Relaxed structures from a DFT study of F on Se's site in Ge4SeS3 (P-1)

They can include metastable forms and reference structures, such as a clean host or a free molecule. Learned potentials proposed many of the starting structures, and made any amorphous part.

A periodic cell (FGe32S24Se7, charge +1), relaxed in r2SCAN+rVV10 with forces of up to 0.13 eV/Å left:
64
Lattice="2.3529 -11.3034 -0.0003 -11.5463 -0.0593 -0.0006 -3.515 2.8268 -10.6645" pbc="T T T"
Ge -1.348 -7.191 -10.013
Ge -6.88 -7.412 -9.428
Ge -10.342 -4.681 -9.358
Ge -4.61 -4.544 -9.365
Ge -7.998 -1.797 -9.388
Ge -2.252 -1.754 -9.391
Ge -11.39 0.953 -9.357
Ge -5.643 1.089 -9.353
S -9.253 -7.929 -9.08
S -3.504 -7.794 -9.096
S -12.766 -4.991 -9.1
S -6.998 -4.995 -9.063
S -10.386 -2.257 -9.07
S -4.643 -2.116 -9.07
S -13.789 0.624 -9.074
S -8.028 0.63 -9.063
F -11.576 -8.276 -7.046
S -9.861 -5.149 -7.006
S -4.101 -4.934 -7.01
S -10.873 0.564 -6.989
S -5.053 0.748 -7.002
Se -6.344 -7.796 -6.935
Se -7.519 -2.145 -6.9
Se -1.745 -2.133 -6.887
Ge -9.645 -7.572 -6.738
Ge -3.844 -7.32 -6.703
Ge -7.455 -4.703 -6.683
Ge -1.708 -4.682 -6.705
Ge -10.746 -1.849 -6.705
Ge -4.983 -1.7 -6.693
Ge -8.497 0.968 -6.705
Ge -2.648 1.073 -6.735
Ge -4.138 -9.51 -3.973
Ge -11.077 -3.921 -3.977
Ge -5.328 -3.851 -3.968
Ge -8.846 -1.143 -3.986
Ge -3.101 -1.076 -3.952
Ge -9.868 -9.588 -3.942
Ge -7.703 -6.785 -3.946
Ge -1.957 -6.707 -3.894
S -1.768 -9.111 -3.661
Se -10.976 -6.452 -3.727
Se -5.189 -6.383 -3.74
S -8.707 -3.547 -3.665
S -2.952 -3.475 -3.658
Se -12.119 -0.789 -3.737
Se -6.342 -0.727 -3.742
S -7.529 -9.199 -3.642
S -4.611 -9.177 -1.589
S -8.09 -6.35 -1.584
S -5.788 -3.524 -1.596
S -0.017 -3.502 -1.592
S -9.226 -0.735 -1.602
S -3.486 -0.642 -1.584
S 1.126 -9.12 -1.501
S -2.339 -6.289 -1.536
Ge -6.973 -9.629 -1.312
Ge -1.329 -9.545 -1.295
Ge -8.173 -3.923 -1.306
Ge -2.431 -3.858 -1.291
Ge -11.591 -1.168 -1.281
Ge -10.461 -6.702 -1.229
Ge -4.721 -6.744 -1.229
Ge -5.854 -1.112 -1.247

A periodic cell (FGe32S24Se7, charge -1), relaxed in r2SCAN+rVV10 with forces of up to 0.15 eV/Å left:
64
Lattice="2.3529 -11.3034 -0.0003 -11.5463 -0.0593 -0.0006 -3.515 2.8268 -10.6645" pbc="T T T"
Ge -6.7 -7.461 -9.411
Ge -4.486 -4.606 -9.387
Ge -10.298 -4.49 -9.449
Ge -8.006 -1.742 -9.422
Ge -12.219 -7.368 -9.311
Ge -2.26 -1.582 -9.345
Ge -11.483 1.039 -9.336
S -9.071 -7.861 -9.211
S -12.679 -4.962 -9.219
Ge -5.525 1.042 -9.24
S -6.874 -5.046 -9.1
S -4.62 -2.176 -9.073
S -10.405 -2.09 -9.105
S -7.989 0.659 -9.054
S -3.095 -7.869 -8.901
S -13.876 0.772 -8.863
Ge -10.395 -7.407 -7.212
S -9.853 -5.023 -7.139
S -3.944 -5.012 -7.043
S -10.891 0.665 -6.991
Se -6.281 -7.812 -6.928
Ge -1.546 -4.704 -6.853
Se -7.54 -2.22 -6.94
Se -1.728 -2.142 -6.893
S -5.214 0.505 -6.894
Ge -7.482 -4.764 -6.757
Ge -5.029 -1.886 -6.694
Ge -10.761 -1.737 -6.716
Ge -8.509 0.973 -6.699
Ge -3.754 -7.408 -6.627
F -1.065 -8.471 -6.45
Ge -2.919 1.043 -6.375
Ge -9.934 -9.501 -4.007
Ge -7.714 -6.785 -3.99
Ge -5.305 -3.886 -3.95
Ge -4.163 -9.515 -3.941
Ge -1.936 -6.725 -3.946
Ge -11.121 -3.862 -3.942
Ge -8.895 -1.092 -3.949
Ge -3.084 -1.113 -3.926
Se -10.957 -6.405 -3.803
Se -5.183 -6.409 -3.726
S -8.746 -3.494 -3.674
Se -12.139 -0.736 -3.732
Se -6.376 -0.746 -3.714
S -7.57 -9.163 -3.616
S -1.789 -9.137 -3.626
S -2.932 -3.517 -3.626
S -4.583 -9.194 -1.585
S 1.116 -9.111 -1.623
S -8.099 -6.326 -1.624
S -2.279 -6.322 -1.555
S -5.799 -3.528 -1.594
S -0.021 -3.468 -1.569
S -9.281 -0.677 -1.575
S -3.468 -0.664 -1.567
Ge -1.25 -9.542 -1.286
Ge -10.492 -6.763 -1.299
Ge -8.21 -3.911 -1.317
Ge -2.394 -3.895 -1.263
Ge -7.018 -9.581 -1.211
Ge -4.66 -6.786 -1.224
Ge -5.85 -1.109 -1.236
Ge -11.654 -1.05 -1.207

A periodic cell (FGe32S24Se7, atomic moments summing to 0.5 μB), relaxed in r2SCAN+rVV10 with forces of up to 0.13 eV/Å left:
64
Lattice="2.3529 -11.3034 -0.0003 -11.5463 -0.0593 -0.0006 -3.515 2.8268 -10.6645" pbc="T T T"
Ge -1.226 -7.4 -9.614
Ge -6.871 -7.409 -9.4
Ge -8.021 -1.788 -9.384
Ge -2.237 -1.752 -9.37
Ge -5.718 1.067 -9.36
Ge -10.289 -4.71 -9.301
Ge -4.552 -4.569 -9.336
Ge -11.438 1.015 -9.345
S -3.522 -7.806 -9.109
S -4.62 -2.14 -9.063
S -13.821 0.616 -9.08
S -8.098 0.652 -9.064
S -9.237 -7.888 -8.979
S -12.682 -5.114 -8.996
S -6.94 -4.982 -9.046
S -10.39 -2.274 -9.049
F -0.909 -8.141 -7.589
S -4.029 -4.962 -6.982
S -10.907 0.582 -6.99
S -5.162 0.714 -7.02
Se -6.341 -7.802 -6.907
S -9.794 -5.087 -6.947
Se -7.498 -2.146 -6.904
Se -1.729 -2.12 -6.878
Ge -2.803 1.418 -6.831
Ge -3.833 -7.368 -6.716
Ge -7.434 -4.693 -6.667
Ge -10.752 -1.818 -6.689
Ge -4.978 -1.681 -6.698
Ge -8.535 0.972 -6.689
Ge -9.594 -7.491 -6.599
Ge -1.65 -4.673 -6.643
Ge -4.145 -9.495 -3.955
Ge -7.714 -6.777 -3.971
Ge -11.085 -3.906 -3.951
Ge -5.325 -3.848 -3.961
Ge -8.859 -1.122 -3.955
Ge -3.086 -1.066 -3.96
Ge -9.928 -9.544 -3.906
Ge -1.936 -6.715 -3.935
S -7.551 -9.174 -3.65
S -1.767 -9.109 -3.675
Se -10.96 -6.437 -3.711
Se -5.179 -6.373 -3.732
Se -12.12 -0.766 -3.727
Se -6.347 -0.713 -3.725
S -8.719 -3.525 -3.633
S -2.953 -3.465 -3.644
S -4.614 -9.168 -1.575
S -8.092 -6.343 -1.567
S -2.325 -6.282 -1.556
S -5.793 -3.513 -1.583
S -0.014 -3.498 -1.569
S -9.245 -0.688 -1.582
S -3.492 -0.623 -1.59
S 1.15 -9.147 -1.503
Ge -7.001 -9.569 -1.3
Ge -1.272 -9.519 -1.291
Ge -8.18 -3.923 -1.276
Ge -2.415 -3.86 -1.277
Ge -10.451 -6.768 -1.209
Ge -4.69 -6.738 -1.229
Ge -11.612 -1.149 -1.249
Ge -5.859 -1.091 -1.231

A periodic cell (FGe32S24Se7, charge +1), relaxed in r2SCAN+rVV10:
64
Lattice="2.3529 -11.3034 -0.0003 -11.5463 -0.0593 -0.0006 -3.515 2.8268 -10.6645" pbc="T T T"
Ge -1.333 -7.263 -9.855
Ge -6.911 -7.403 -9.512
Ge -4.568 -4.548 -9.397
Ge -8.003 -1.815 -9.389
Ge -2.238 -1.769 -9.388
Ge -11.437 0.925 -9.376
Ge -10.27 -4.744 -9.317
Ge -5.705 1.069 -9.348
S -9.283 -7.942 -9.085
S -3.579 -7.794 -9.063
S -6.952 -4.982 -9.095
S -10.368 -2.326 -9.051
S -4.63 -2.131 -9.081
S -13.821 0.587 -9.108
S -8.085 0.618 -9.073
S -12.688 -5.062 -9.026
F -0.664 -8.206 -7.362
Se -6.487 -7.797 -6.958
S -9.679 -5.182 -6.956
S -4.065 -4.939 -7.016
S -10.912 0.517 -7.007
S -5.135 0.713 -7.012
Se -7.494 -2.134 -6.9
Se -1.75 -2.135 -6.881
Ge -2.78 1.327 -6.807
Ge -9.311 -7.527 -6.734
Ge -3.909 -7.316 -6.707
Ge -7.306 -4.66 -6.699
Ge -10.762 -1.879 -6.691
Ge -4.968 -1.691 -6.709
Ge -8.565 0.946 -6.716
Ge -1.676 -4.673 -6.648
Ge -11.079 -3.947 -3.959
Ge -5.336 -3.863 -3.954
Ge -8.863 -1.163 -3.971
Ge -3.103 -1.083 -3.965
Ge -9.902 -9.597 -3.909
Ge -4.159 -9.526 -3.95
Ge -7.711 -6.807 -3.921
Ge -1.954 -6.731 -3.898
S -1.783 -9.13 -3.652
Se -10.981 -6.48 -3.715
Se -5.209 -6.4 -3.729
S -8.71 -3.564 -3.651
S -2.958 -3.487 -3.659
Se -12.126 -0.803 -3.732
Se -6.357 -0.745 -3.735
S -7.539 -9.216 -3.633
S -4.63 -9.189 -1.561
S -8.094 -6.374 -1.58
S -5.797 -3.532 -1.584
S -0.027 -3.529 -1.592
S -9.234 -0.747 -1.594
S -3.496 -0.658 -1.584
S 1.141 -9.164 -1.463
S -2.35 -6.306 -1.542
Ge -7.001 -9.643 -1.303
Ge -1.309 -9.564 -1.293
Ge -8.183 -3.942 -1.294
Ge -2.435 -3.876 -1.292
Ge -11.603 -1.191 -1.263
Ge -10.465 -6.755 -1.212
Ge -4.728 -6.751 -1.218
Ge -5.864 -1.12 -1.246

A periodic cell (FGe32S24Se7, atomic moments summing to 0.5 μB), relaxed in r2SCAN+rVV10 with forces of up to 0.15 eV/Å left:
64
Lattice="2.3529 -11.3034 -0.0003 -11.5463 -0.0593 -0.0006 -3.515 2.8268 -10.6645" pbc="T T T"
Ge -1.294 -7.293 -9.868
Ge -6.866 -7.413 -9.421
Ge -4.551 -4.566 -9.351
Ge -8.01 -1.782 -9.41
Ge -2.234 -1.726 -9.386
Ge -11.443 1.019 -9.362
Ge -5.692 1.072 -9.381
Ge -10.287 -4.698 -9.334
S -3.514 -7.804 -9.136
S -12.688 -5.068 -9.065
S -6.941 -4.983 -9.07
S -10.376 -2.264 -9.073
S -4.615 -2.14 -9.077
S -13.826 0.636 -9.102
S -8.083 0.655 -9.099
S -9.232 -7.884 -8.999
F -0.889 -8.155 -7.501
S -9.798 -5.084 -6.973
S -4.018 -4.972 -7.003
S -10.903 0.581 -7.013
S -5.169 0.715 -7.041
Se -6.326 -7.799 -6.928
Se -7.498 -2.141 -6.929
Se -1.721 -2.132 -6.896
Ge -2.812 1.445 -6.835
Ge -3.801 -7.376 -6.743
Ge -7.439 -4.695 -6.694
Ge -1.633 -4.694 -6.696
Ge -10.75 -1.817 -6.713
Ge -4.984 -1.679 -6.715
Ge -8.527 0.975 -6.726
Ge -9.55 -7.483 -6.624
Ge -4.127 -9.492 -3.98
Ge -7.708 -6.769 -3.989
Ge -11.076 -3.915 -3.973
Ge -5.319 -3.849 -3.986
Ge -8.853 -1.118 -3.983
Ge -3.084 -1.058 -3.98
Ge -9.915 -9.55 -3.918
Ge -1.922 -6.705 -3.947
S -7.548 -9.171 -3.674
S -1.751 -9.1 -3.677
Se -10.944 -6.446 -3.711
Se -5.173 -6.374 -3.745
S -8.714 -3.52 -3.659
S -2.95 -3.458 -3.665
Se -12.111 -0.766 -3.749
Se -6.342 -0.71 -3.74
S -4.61 -9.167 -1.598
S -8.083 -6.332 -1.58
S -2.319 -6.276 -1.568
S -5.789 -3.51 -1.609
S -0.012 -3.491 -1.587
S -9.241 -0.684 -1.606
S -3.485 -0.623 -1.605
S 1.164 -9.148 -1.465
Ge -6.99 -9.57 -1.328
Ge -1.288 -9.525 -1.288
Ge -8.172 -3.911 -1.294
Ge -2.417 -3.852 -1.297
Ge -11.603 -1.15 -1.271
Ge -10.44 -6.741 -1.202
Ge -4.686 -6.734 -1.238
Ge -5.851 -1.091 -1.241

A periodic cell (FGe32S24Se7, atomic moments summing to 0.5 μB), relaxed in r2SCAN+rVV10 with forces of up to 0.18 eV/Å left:
64
Lattice="2.3529 -11.3034 -0.0003 -11.5463 -0.0593 -0.0006 -3.515 2.8268 -10.6645" pbc="T T T"
Ge -1.317 -7.273 -9.942
Ge -6.884 -7.42 -9.437
Ge -10.305 -4.689 -9.356
Ge -4.569 -4.563 -9.364
Ge -8.029 -1.778 -9.43
Ge -2.261 -1.709 -9.401
Ge -11.467 1.023 -9.37
Ge -5.704 1.075 -9.391
S -3.521 -7.802 -9.158
S -12.702 -5.06 -9.095
S -6.957 -4.992 -9.084
S -10.399 -2.255 -9.095
S -4.64 -2.136 -9.091
S -13.85 0.651 -9.099
S -8.098 0.657 -9.11
S -9.253 -7.878 -9.014
F -0.905 -8.157 -7.43
S -5.197 0.709 -7.05
S -9.827 -5.08 -6.994
S -4.032 -4.975 -7.02
S -10.921 0.582 -7.024
Se -6.34 -7.8 -6.945
Se -7.529 -2.141 -6.948
Se -1.747 -2.137 -6.919
Ge -3.814 -7.38 -6.764
Ge -2.844 1.433 -6.815
Ge -7.469 -4.696 -6.712
Ge -1.645 -4.702 -6.726
Ge -10.776 -1.817 -6.734
Ge -5.014 -1.684 -6.729
Ge -8.542 0.973 -6.739
Ge -9.566 -7.473 -6.641
Ge -4.142 -9.496 -3.986
Ge -7.736 -6.77 -4.007
Ge -1.944 -6.711 -3.975
Ge -11.091 -3.913 -3.986
Ge -5.333 -3.85 -3.997
Ge -8.875 -1.119 -4
Ge -3.113 -1.06 -3.993
Ge -9.931 -9.553 -3.938
Se -5.202 -6.378 -3.765
Se -12.139 -0.772 -3.775
Se -6.364 -0.715 -3.761
S -7.568 -9.171 -3.686
S -1.766 -9.106 -3.69
Se -10.97 -6.444 -3.722
S -8.731 -3.519 -3.668
S -2.964 -3.459 -3.675
S -4.627 -9.17 -1.603
S -8.105 -6.327 -1.594
S -2.344 -6.28 -1.592
S -5.801 -3.512 -1.618
S -0.027 -3.479 -1.598
S -9.259 -0.682 -1.623
S -3.506 -0.623 -1.616
S 1.155 -9.146 -1.469
Ge -7.004 -9.57 -1.342
Ge -1.304 -9.525 -1.301
Ge -4.709 -6.732 -1.257
Ge -8.188 -3.908 -1.302
Ge -2.433 -3.856 -1.309
Ge -11.62 -1.142 -1.293
Ge -5.873 -1.093 -1.259
Ge -10.457 -6.734 -1.213

A periodic cell (FGe32S24Se7, charge -1), relaxed in r2SCAN+rVV10 with forces of up to 0.31 eV/Å left:
64
Lattice="2.3529 -11.3034 -0.0003 -11.5463 -0.0593 -0.0006 -3.515 2.8268 -10.6645" pbc="T T T"
Ge -2.298 -1.668 -9.48
Ge -11.352 1.001 -9.454
Ge -6.686 -7.471 -9.411
Ge -12.266 -7.435 -9.443
Ge -10.325 -4.564 -9.433
Ge -8.052 -1.784 -9.386
S -9.049 -7.923 -9.253
Ge -4.489 -4.664 -9.347
Ge -5.503 0.998 -9.264
S -12.683 -5.034 -9.171
S -13.81 0.734 -9.178
S -6.89 -5.064 -9.077
S -10.459 -2.15 -9.063
S -4.658 -2.226 -9.099
S -7.953 0.632 -9.041
S -3.087 -7.926 -8.9
Ge -10.55 -7.596 -7.333
S -9.896 -5.236 -7.147
S -3.918 -5.067 -6.994
S -10.871 0.679 -7.043
Se -6.281 -7.818 -6.94
Se -7.58 -2.266 -6.926
Se -1.89 -1.791 -6.918
S -5.005 0.488 -6.942
Ge -1.486 -4.754 -6.769
Ge -2.583 0.75 -6.771
Ge -7.515 -4.843 -6.739
Ge -5.02 -1.917 -6.71
Ge -10.879 -1.697 -6.696
Ge -8.498 0.979 -6.703
Ge -3.723 -7.449 -6.604
F -1.226 -6.689 -6.513
Ge -9.942 -9.485 -4.03
Ge -4.169 -9.49 -3.985
Ge -7.738 -6.786 -3.96
Ge -5.317 -3.878 -3.962
Ge -8.899 -1.114 -3.977
Ge -1.988 -6.65 -3.882
Ge -11.131 -3.849 -3.924
Ge -3.092 -1.076 -3.928
Se -10.987 -6.379 -3.77
Se -6.381 -0.735 -3.757
S -1.793 -9.071 -3.747
Se -5.208 -6.401 -3.724
S -8.741 -3.513 -3.66
Se -12.143 -0.719 -3.722
S -7.576 -9.167 -3.62
S -2.947 -3.475 -3.631
S 1.079 -9.093 -1.657
S -4.567 -9.195 -1.616
S -8.117 -6.336 -1.598
S -5.803 -3.521 -1.6
S -0.034 -3.473 -1.551
S -9.271 -0.681 -1.609
S -3.491 -0.614 -1.598
S -2.313 -6.307 -1.493
Ge -1.3 -9.478 -1.389
Ge 1.023 -6.696 -1.293
Ge -8.2 -3.918 -1.312
Ge -2.418 -3.874 -1.255
Ge -5.865 -1.091 -1.281
Ge -7.001 -9.591 -1.232
Ge -4.694 -6.791 -1.215
Ge -11.647 -1.036 -1.194

A periodic cell (FGe32S24Se7, charge +1), relaxed in r2SCAN+rVV10 with forces of up to 0.13 eV/Å left:
64
Lattice="2.3529 -11.3034 -0.0003 -11.5463 -0.0593 -0.0006 -3.515 2.8268 -10.6645" pbc="T T T"
Ge -1.268 -7.353 -9.595
Ge -6.925 -7.363 -9.523
Ge -4.551 -4.547 -9.372
Ge -8.001 -1.798 -9.379
Ge -2.232 -1.782 -9.385
Ge -11.429 0.963 -9.377
Ge -5.735 1.104 -9.356
Ge -10.264 -4.731 -9.286
S -9.29 -7.912 -9.059
S -6.941 -4.952 -9.075
S -4.62 -2.125 -9.074
S -13.818 0.588 -9.127
S -8.1 0.638 -9.056
S -3.579 -7.768 -9.015
S -10.367 -2.311 -9.035
S -12.673 -5.088 -8.948
F -0.762 -8.117 -7.579
Se -6.498 -7.769 -6.96
S -4.073 -4.911 -6.978
S -10.918 0.539 -7.006
S -5.114 0.729 -7.021
S -9.654 -5.155 -6.928
Se -7.482 -2.098 -6.889
Se -1.749 -2.099 -6.875
Ge -2.792 1.392 -6.882
Ge -9.276 -7.495 -6.688
Ge -7.291 -4.62 -6.673
Ge -10.76 -1.853 -6.679
Ge -4.95 -1.679 -6.702
Ge -8.58 0.973 -6.697
Ge -3.946 -7.284 -6.638
Ge -1.682 -4.631 -6.589
Ge -8.868 -1.128 -3.951
Ge -9.921 -9.559 -3.899
Ge -4.153 -9.5 -3.935
Ge -7.713 -6.795 -3.913
Ge -1.956 -6.721 -3.89
Ge -11.086 -3.92 -3.949
Ge -5.337 -3.836 -3.944
Ge -3.094 -1.062 -3.949
S -1.778 -9.117 -3.656
Se -10.989 -6.455 -3.723
Se -5.212 -6.374 -3.724
S -2.958 -3.467 -3.651
Se -12.123 -0.78 -3.728
Se -6.357 -0.715 -3.727
S -7.541 -9.193 -3.63
S -8.715 -3.534 -3.642
S -8.095 -6.353 -1.575
S -5.805 -3.506 -1.576
S -0.03 -3.509 -1.586
S -9.242 -0.715 -1.579
S -3.492 -0.644 -1.574
S -4.628 -9.163 -1.549
S 1.15 -9.156 -1.495
S -2.344 -6.292 -1.538
Ge -7.015 -9.604 -1.289
Ge -1.272 -9.539 -1.297
Ge -8.192 -3.921 -1.292
Ge -2.428 -3.86 -1.287
Ge -11.619 -1.16 -1.252
Ge -10.466 -6.772 -1.226
Ge -4.72 -6.734 -1.212
Ge -5.865 -1.092 -1.241

A periodic cell (FGe72S54Se17, atomic moments summing to 0.5 μB), relaxed in r2SCAN+rVV10:
144
Lattice="6.8548 8.5378 -10.6638 6.9353 8.5062 10.6651 10.3842 -8.4173 -10.6642" pbc="T T T"
F 17.42 0.517 -18.263
Ge 14.57 1.206 -17.417
Ge 14.252 -0.905 -14.64
Ge 16.449 1.88 -14.582
Ge 13.084 4.739 -14.631
Ge 18.838 4.767 -14.641
Se 14.393 -3.431 -14.397
Se 13.23 2.211 -14.407
Se 18.964 2.236 -14.417
S 16.617 -0.522 -14.344
S 15.447 5.105 -14.313
S 21.201 5.136 -14.329
S 13.77 -0.59 -12.273
S 12.588 5.064 -12.27
S 18.356 5.086 -12.27
S 11.488 -3.414 -12.245
S 10.31 2.238 -12.245
S 16.073 2.277 -12.216
Ge 11.385 -0.991 -11.97
Ge 10.2 4.662 -11.969
Ge 15.971 4.7 -11.952
Ge 13.696 1.83 -11.913
Ge 12.533 7.486 -11.914
Ge 18.297 7.505 -11.911
Ge 10.315 -7.346 -9.629
Ge 9.295 -1.681 -9.408
Ge 15.073 -1.68 -9.409
Ge 11.64 1.117 -9.353
Ge 17.401 1.159 -9.361
Ge 8.128 4.009 -9.404
Ge 13.911 3.989 -9.412
Ge 19.674 4.024 -9.418
Ge 10.489 6.816 -9.363
Ge 21.961 6.863 -9.381
Ge 12.809 -4.59 -9.326
Ge 16.249 6.818 -9.347
S 12.702 -2.149 -9.083
S 15.013 0.745 -9.061
S 11.535 3.54 -9.082
S 17.303 3.584 -9.085
S 8.097 6.442 -9.103
S 13.86 6.408 -9.063
S 19.589 6.443 -9.076
S 16.133 9.235 -9.053
S 21.787 9.303 -9.142
S 10.418 -4.999 -9.034
S 9.248 0.731 -9.05
S 10.362 9.206 -9.006
S 7.529 -4.925 -7.009
S 6.372 0.726 -7.005
S 12.163 0.684 -7.003
S 5.209 6.434 -7.041
S 11.007 6.363 -7.008
S 16.774 6.395 -6.994
Se 9.796 -2.116 -6.92
Se 8.615 3.627 -6.914
Se 14.399 3.597 -6.93
Ge 7.555 7.183 -6.862
Se 13.217 9.251 -6.932
Se 19.014 9.289 -6.938
Ge 9.904 -4.643 -6.682
Ge 6.521 -1.687 -6.718
Ge 12.31 -1.729 -6.724
Ge 8.738 1.087 -6.685
Ge 14.529 1.064 -6.701
Ge 5.38 4.025 -6.728
Ge 11.137 3.964 -6.719
Ge 16.91 3.986 -6.72
Ge 13.374 6.722 -6.701
Ge 19.145 6.756 -6.703
Ge 15.71 9.653 -6.695
Ge 9.923 9.557 -6.65
Ge 14.206 -0.997 -3.957
Ge 5.038 1.865 -3.969
Ge 10.825 1.885 -3.961
Ge 18.817 4.69 -3.951
Ge 15.428 7.559 -3.964
Ge 11.859 10.291 -3.984
Ge 17.642 10.335 -3.951
Ge 14.243 13.203 -3.98
Ge 8.449 -1.027 -3.942
Ge 16.598 1.907 -3.95
Ge 7.271 4.656 -3.939
Ge 13.05 4.654 -3.936
Ge 9.649 7.546 -3.94
Se 16.724 -0.62 -3.753
Se 5.188 -0.663 -3.739
Se 10.957 -0.642 -3.73
S 7.403 2.25 -3.665
S 13.195 2.249 -3.655
S 18.964 2.277 -3.672
Se 9.786 5.018 -3.71
Se 15.562 5.026 -3.719
S 12.023 7.895 -3.651
S 17.792 7.929 -3.661
Se 14.384 10.676 -3.744
S 16.607 13.579 -3.663
S 2.27 -0.645 -1.593
S 8.051 -0.601 -1.578
S 13.813 -0.586 -1.586
S 4.546 2.18 -1.601
S 10.329 2.206 -1.593
S 16.111 2.228 -1.565
S 6.859 5.056 -1.576
S 12.648 5.071 -1.568
S 9.146 7.866 -1.576
S 14.942 7.884 -1.595
S 11.44 10.722 -1.596
S 13.742 13.525 -1.614
Ge 2.166 1.776 -1.327
Ge 7.937 1.82 -1.305
Ge 13.694 1.83 -1.297
Ge 6.753 7.479 -1.311
Ge 12.55 7.496 -1.297
Ge 9.073 10.284 -1.259
Ge 14.875 10.303 -1.253
Ge 11.344 13.133 -1.31
Ge 13.688 15.934 -1.278
Ge 4.486 4.606 -1.243
Ge 10.275 4.624 -1.23
Ge 16.057 4.664 -1.234
Ge 11.648 1.142 1.246
Ge 10.454 6.809 1.244
Ge 5.881 1.113 1.252
Ge 8.171 3.934 1.313
Ge 13.951 3.984 1.305
Ge 12.789 9.645 1.303
S 5.785 3.524 1.615
S 11.57 3.563 1.602
S 8.082 6.359 1.576
S 13.854 6.411 1.582
S 10.402 9.231 1.606
S 12.691 12.079 1.576
S 2.911 3.43 3.692
S 8.708 3.525 3.662
Se 5.175 6.356 3.737
Se 10.947 6.416 3.73
S 7.544 9.172 3.658
Se 9.791 12.08 3.732
Ge 7.685 6.76 3.944
Ge 5.27 3.812 3.984
Ge 11.077 3.888 3.968
Ge 9.915 9.548 3.97
Ge 9.611 7.447 6.708

A periodic cell (FGe72S54Se17, charge +1), relaxed in r2SCAN+rVV10:
144
Lattice="6.8548 8.5378 -10.6638 6.9353 8.5062 10.6651 10.3842 -8.4173 -10.6642" pbc="T T T"
Ge 14.593 1.228 -17.402
Ge 14.258 -0.901 -14.631
Ge 16.465 1.871 -14.59
Ge 13.076 4.745 -14.616
Ge 18.835 4.77 -14.63
Se 14.394 -3.43 -14.397
Se 13.227 2.216 -14.402
Se 18.977 2.233 -14.433
S 16.632 -0.53 -14.347
S 15.449 5.098 -14.322
S 21.207 5.137 -14.328
S 13.772 -0.589 -12.261
S 10.309 2.226 -12.251
S 18.355 5.065 -12.256
S 11.489 -3.41 -12.249
S 16.074 2.264 -12.226
S 12.584 5.056 -12.249
Ge 11.389 -0.983 -11.964
Ge 10.198 4.647 -11.968
Ge 15.963 4.685 -11.956
Ge 13.698 1.825 -11.906
Ge 12.53 7.47 -11.904
Ge 18.288 7.474 -11.9
Ge 10.245 -7.15 -10.056
Ge 12.792 -4.54 -9.378
Ge 9.289 -1.675 -9.405
Ge 15.076 -1.664 -9.407
Ge 8.115 4.005 -9.412
Ge 13.916 3.992 -9.401
Ge 19.693 4.03 -9.4
Ge 10.48 6.774 -9.371
Ge 22.037 6.869 -9.365
Ge 11.642 1.123 -9.337
Ge 17.409 1.168 -9.35
Ge 16.255 6.814 -9.334
S 10.393 -4.897 -9.127
S 12.702 -2.118 -9.071
S 15.017 0.757 -9.062
S 11.536 3.545 -9.066
S 17.308 3.594 -9.062
S 8.087 6.44 -9.075
S 13.866 6.414 -9.062
S 19.65 6.447 -9.064
S 10.294 9.186 -9.085
S 21.87 9.29 -9.126
S 9.246 0.738 -9.037
S 16.12 9.239 -9.046
F 7.897 8.844 -7.073
S 7.507 -4.922 -7.013
S 6.361 0.722 -6.988
S 12.161 0.691 -6.98
S 5.279 6.445 -7.007
S 10.999 6.356 -7.005
S 16.785 6.391 -6.977
Se 9.788 -2.123 -6.923
Se 15.539 -2.067 -6.92
Se 8.609 3.616 -6.924
Se 14.389 3.598 -6.915
Se 13.161 9.253 -6.913
Se 19.031 9.294 -6.91
Ge 9.885 -4.648 -6.743
Ge 6.501 -1.688 -6.696
Ge 12.299 -1.718 -6.705
Ge 8.73 1.076 -6.678
Ge 14.533 1.062 -6.699
Ge 5.371 4.004 -6.694
Ge 11.129 3.956 -6.705
Ge 16.904 3.986 -6.702
Ge 13.366 6.723 -6.698
Ge 7.671 6.817 -6.729
Ge 19.164 6.757 -6.697
Ge 9.849 9.517 -6.736
Ge 15.679 9.668 -6.685
Ge 8.458 -1.038 -3.951
Ge 14.206 -0.999 -3.957
Ge 5.046 1.858 -3.959
Ge 18.821 4.698 -3.962
Ge 17.653 10.326 -3.956
Ge 14.241 13.212 -3.962
Ge 10.828 1.881 -3.943
Ge 16.625 1.892 -3.947
Ge 7.284 4.629 -3.939
Ge 13.055 4.646 -3.928
Ge 9.651 7.532 -3.929
Ge 15.425 7.555 -3.947
Ge 11.866 10.289 -3.944
Se 5.194 -0.668 -3.732
Se 10.966 -0.648 -3.724
S 7.413 2.23 -3.652
S 18.97 2.276 -3.672
Se 9.793 5.004 -3.709
Se 15.565 5.019 -3.691
S 17.796 7.925 -3.658
Se 14.369 10.687 -3.724
S 16.612 13.571 -3.666
S 13.207 2.243 -3.622
S 12.023 7.891 -3.636
S 2.282 -0.666 -1.608
S 8.048 -0.626 -1.582
S 13.812 -0.603 -1.58
S 4.548 2.176 -1.58
S 10.32 2.192 -1.573
S 6.86 5.038 -1.582
S 12.641 5.056 -1.562
S 9.145 7.854 -1.57
S 14.929 7.883 -1.578
S 11.45 10.717 -1.59
S 13.74 13.531 -1.584
S 16.07 2.26 -1.504
Ge 2.187 1.751 -1.339
Ge 7.932 1.792 -1.293
Ge 13.616 1.795 -1.259
Ge 6.751 7.464 -1.314
Ge 12.538 7.482 -1.279
Ge 9.072 10.273 -1.267
Ge 11.334 13.134 -1.303
Ge 13.705 15.924 -1.282
Ge 4.485 4.608 -1.24
Ge 10.263 4.611 -1.222
Ge 16.054 4.744 -1.195
Ge 14.872 10.296 -1.232
Ge 10.45 6.81 1.245
Ge 5.825 1.123 1.255
Ge 11.633 1.155 1.267
Ge 8.167 3.942 1.312
Ge 13.926 4.001 1.302
Ge 12.787 9.649 1.316
S 5.764 3.529 1.6
S 11.548 3.57 1.602
S 8.07 6.365 1.589
S 13.844 6.421 1.595
S 10.401 9.229 1.594
S 12.681 12.086 1.601
S 2.861 3.4 3.645
S 8.68 3.527 3.674
Se 10.929 6.418 3.74
S 7.543 9.164 3.671
Se 9.789 12.077 3.753
Ge 5.258 3.807 3.969
Ge 11.058 3.89 3.975
Ge 7.671 6.752 3.957
Ge 9.921 9.537 3.963
Ge 9.63 7.433 6.681
Se 6.349 7.8 6.924
